{"formula": "the gas-phase reaction Al(C2H5)2Cl → Al(C2H5) + CH3CH2Cl", "xc": "RPBE//PBE0-D3(BJ)", "remark": "not checked against measurements", "ΔHr(T = 298 K) [kJ/mol]": 292.4}
{"formula": "electron-induced dipolar dissociation of gaseous MgI2 into I⁻ and MgI⁺", "xc": "B2GP-PLYP-D3(BJ)//ωB97X-D3(BJ)", "remark": "not checked against measurements", "thermodynamic energy threshold E_thr at 0 K [eV]": 7.85}
{"formula": "pair of neutral Li and Se atoms in vacuum", "case": "lowest electronic state found, relative to the separate atoms", "xc": "scalar-relativistic ωB97M-V", "remark": "not checked against measurements", "pair interaction energy at an interatomic distance of 1.4 Å [eV]": 3.443, "pair interaction energy at an interatomic distance of 1.5 Å [eV]": 1.440, "pair interaction energy at an interatomic distance of 1.6 Å [eV]": 0.044, "pair interaction energy at an interatomic distance of 1.8 Å [eV]": -1.721, "pair interaction energy at an interatomic distance of 2 Å [eV]": -2.665}
{"formula": "Co", "sg": "Fm-3m", "case": "Mn-Mn pair (Mn on Co's site), 108-site supercell, 2.60 Å apart, on lattice sites 2.48 Å apart, sharing 4 host neighbours, parallel moments", "xc": "DFT-r2SCAN", "remark": "this method missed its lab check on indium's pairs in Cu and Ag; r2SCAN overstates cobalt's moment", "E_bind (> 0 attractive, < 0 repulsive) [eV]": -0.071}
{"formula": "α-alumina", "sg": "No. 167", "case": "H_i–Ge_Al pair, charge +1, spin 1/2, about C1 symmetry, nucleus: O with 3 Al at 1.87 to 1.94 Å and 1 Ge at 2.14 Å, 2.14 Å from the atom with the most spin", "xc": "r²SCAN on HSE06 geometries", "remark": "this charge is never the stable one", "¹⁷O quadrupolar coupling constant CQ [MHz]": 2.22, "spin density integrated over the atom's Voronoi cell [electrons]": 0.085}
{"formula": "reaction chain-C6* → 2 CCC* on Al/Co-terminated CoAl(110)", "case": "chain-C6: a chain of bare carbon atoms", "xc": "harmonic transition-state theory on optB88-vdW//rev-vdW-DF2", "remark": "the same calculation in rev-vdW-DF2 missed its lab check on barriers; the program warned about an electronic state", "log10 of the reverse reaction rate per site in s⁻¹ at unit coverages and 300 °C": -1.0}
{"formula": "Cu_5 on unpassivated Ge(100) p(2×2) (buckled-dimer reconstruction)", "case": "unreacted with the surface", "xc": "DFT-PBEsol", "remark": "the same calculation in r2SCAN+rVV10 missed its lab check; may include a change of the surface itself; an atom lies within the surface", "energy of the heaped or upright form less the flat-lying form [eV]": -0.45}
{"formula": "clean W(110) vs. a-Si3N4 bearing 4.3 NH2/nm² and 4.3 NH/nm²", "case": "initial uptake of Mo(CO)6 after the inhibitor butyltrihydroxysilane (100 Pa; a full layer wherever it stays), precursor at 10 Pa", "xc": "transition-state theory on optB88-vdW//r²SCAN+rVV10 (no better than guessing on published processes)", "remark": "r2SCAN+rVV10 missed its lab check on sticking probabilities; first steps on ideal surfaces, not a film's selectivity; one patch of a glass that a learned potential made; the slab has a lower form; this approach missed its lab check on selectivity; uptake on Si3N4 is rough; uptake on W(110) may be too low", "log10(R_W(110)/R_Si3N4) for uptake at 150 °C": -36.1, "log10(R_W(110)/R_Si3N4) for uptake at 250 °C": -29.6, "log10(R_W(110)/R_Si3N4) for uptake at 350 °C": -25.2}
{"formula": "wurtzite AlN doped with 16.7% Nd on the cation sites", "case": "stress-free, one quasi-random Al40Nd8N48 cell", "xc": "r²SCAN+rVV10", "remark": "the same calculation in HSE06 missed its lab check; 4f levels left out", "calculated band gap Eg (counting any defect levels) [eV]": 3.34}
{"formula": "α-PbO2-type TiO2 with 3 Ge for Ti in 8 formula units", "case": "one quasi-random cell, stress-free, space group P1", "xc": "r²SCAN+rVV10", "remark": "not checked against measurements; the α-PbO2-type cell's phonons weren't tested", "min(a, b, c) [Å]": 4.463, "length of the intermediate cell axis [Å]": 4.842, "lattice constant along the longest crystallographic axis [Å]": 5.425, "V/f.u. [Å³]": 29.30, "maximum atomic offset with respect to the ideal structure [Å]": 0.09}
{"formula": "Al at the coincidence interface of Cu(111) with Mo(110)", "case": "one solute atom per 1.11 nm², matched at 10:8 surface cells, rotated by 5.3°, Mo strained by 0.3% and -1.7%", "xc": "RPBE", "remark": "the same calculation in r2SCAN missed its lab check; an idealized interface, with no sites tried inside the Mo; the conductor would break within itself first", "Rice-Wang ΔW_sep per solute, solute retained on the cleaved Mo surface (< 0 embrittling) [eV]": 0.57}
{"formula": "AlN(0001) fully covered by NH2 and NH3 in a 3:1 ratio, one per top Al site", "case": "dicarbonyl(methylcyclopentadienyl)(nitrosyl)molybdenum adsorbed, 1.00 nm² cell, gas at 10 Pa", "xc": "transition-state theory on rev-vdW-DF2//r²SCAN+rVV10", "remark": "not checked against measurements; the polar slab has an unscreened field", "log10 θ_mol,eq (fractional, non-reactive) at 250 °C": -8.9}
{"formula": "beta-gallium oxide", "sg": "No. 12", "case": "Ge_Ga defect, in its lowest form at each charge", "xc": "DD-r²SCAN", "remark": "not checked against measurements", "P_min (q = +1, EF at VBM), lowest principal value of the elastic dipole tensor Pij (P > 0 for expansion) [eV]": -1.5, "elastic dipole tensor, middle principal component, q = +1, EF at VBM, positive if the defect expands the lattice [eV]": -1.4, "maximum eigenvalue of the elastic dipole tensor Pij for q = +1 and EF = E_VBM (positive = expansive) [eV]": -0.4}
{"formula": "o-hafnium oxide", "sg": "No. 29", "case": "H_i defect, charge -1, C1 symmetry, local vibrational mode: the highest of 3", "xc": "RPBE at r²SCAN's lattice", "harmonic frequency calculated in the 96-atom host supercell with one k-point [cm^-1]": 1581}
{"formula": "α-arsenic telluride", "sg": "No. 12", "case": "C_As defect, on the 4i site with 3 Te neighbours at a mean 2.67 Å", "xc": "r²SCAN+rVV10 with HSE06 band edges", "remark": "a lower state may be missing; a charge may not be stable; this method missed its lab check", "lower limit of the stable charge states [e]": -1}
{"formula": "bulk crystalline AlF3", "sg": "R-3c", "case": "etch reaction AlF3(s) + 3 C2H6(g) → Al(C2H5)3(g) + 3 HF(g)", "xc": "RPBE//r²SCAN+rVV10", "remark": "only r2SCAN+rVV10 has a lab check's verdict", "net reaction energy per atom removed [eV]": 7.81}
{"formula": "W on Ga's site with added F near the interface of amorphous SiO2 on amorphous InGaZnO4 (model 2)", "case": "6.8 Å into the amorphous InGaZnO4 from interface 1", "xc": "DFT-HSE06", "remark": "one site in one model; includes a wider rearrangement of the stack; not checked against measurements", "binding energy with respect to atomic F (positive = exothermic binding) at EF = EV of amorphous InGaZnO4 [eV]": 1.57, "energy released on binding a free F atom, with the Fermi level at mid-gap of amorphous InGaZnO4 [eV]": 2.88, "binding energy with respect to atomic F (positive = exothermic binding) at EF = EC of amorphous InGaZnO4 [eV]": 4.19}
{"formula": "cubic SiC (3C, F-43m) with 3.12% of the silicon atoms replaced by indium (1.5×10²¹ cm⁻³)", "case": "periodic array of neutral dopants, at the undoped r2SCAN lattice, no spin-orbit coupling", "xc": "HSE06 on r²SCAN geometries", "remark": "not checked against measurements; its carriers are neither clearly free nor bound", "total magnetization per dopant atom [μB]": 1, "spin magnetic moment at the In site [μB]": 0.07, "spin magnetic moment on the atoms coordinating In [μB]": 0.28}
{"formula": "wurtzite-structure AlN containing 25 at.% zinc and 25 at.% hafnium relative to total cations", "case": "stress-free, one quasi-random Al24Zn12Hf12N48 cell", "xc": "DFT-HSE06", "remark": "not checked against measurements", "cell length a [Å]": 3.288, "c lattice parameter [Å]": 5.059}
{"formula": "wurtzite GaN with Li on 12.5% of the cation sites and Ti on 25% of the cation sites", "case": "stress-free, one quasi-random Ga30Ti12Li6N48 cell, single domain", "xc": "DFT-PBEsol", "remark": "not checked against measurements", "elastic stiffness constant C11 [GPa]": 262, "elastic stiffness constant C12 [GPa]": 119, "elastic stiffness constant C13 [GPa]": 101, "elastic stiffness constant C33 [GPa]": 218, "elastic stiffness constant C44 [GPa]": 72}
{"formula": "one Pb adatom on free-standing monolayer 1H-MoS2 with a 21.8° pentagon-heptagon tilt boundary containing S-S bonds", "xc": "HSE06+rVV10 on r²SCAN+rVV10 geometries", "remark": "the same calculation in r2SCAN+rVV10 missed its lab check", "binding strength at the deepest site, measured from the isolated atom (positive if bound) [eV]": 2.70, "relative energy of the permeation transition state (reference: isolated atom) [eV]": -0.11, "energy at the global minimum site vs. adatom on the pristine sheet [eV]": -1.60, "saddle-point energy for permeation through the sheet, relative to an adatom on the pristine sheet [eV]": 0.99}
{"formula": "rutile-type TiO2 with 1 Ge substituted for Ti per 16 formula units", "case": "stress-free, space group Fmmm, the ideal rutile cell's axes a ≤ b", "xc": "DFT-PBEsol", "remark": "the same calculation in r2SCAN+rVV10 missed its lab check; undoped rutile TiO2 comes out much too soft", "soft-mode frequency ωs in the a direction [cm^-1]": 60, "frequency of the soft mode polarized along b [cm^-1]": 60, "soft-mode wavenumber along c [cm^-1]": 49, "relative weight of the soft mode in the phonon part of the permittivity (E ∥ a)": 0.10, "b-axis soft-mode contribution normalized to the b-axis ionic dielectric constant": 0.10, "soft-mode fraction of the ionic dielectric constant along c": 0.70}
{"formula": "dissociation of adsorbed CHCHCHCHCH into adsorbed CHCHCHCHC and H on Ru(10-11)", "xc": "optB88-vdW//rev-vdW-DF2", "remark": "not checked against measurements", "reaction energy with each species adsorbed separately [eV]": -0.64}
{"formula": "2H-tungsten disulfide", "case": "substitutional vanadium impurity at the tungsten site", "xc": "DD-RSH-CAM", "r_min(V–S), charge state q = 0 [Å]": 2.34, "displacement of V from the lattice site in charge state 0 [Å]": 0.00, "r_min(V–S), charge state q = -1 [Å]": 2.33, "displacement of V from the lattice site in charge state -1 [Å]": 0.00}